First-principles data

Si-site Sb at the (111) twin boundary in NiSi (MnP structure type), areal solute density 1/1.14 nm⁻² / RPBE (remark: not checked against measurements) / impurity segregation energy at the most favourable site with respect to a substitutional lattice site in bulk NiSi (negative = exothermic) -0.45 eV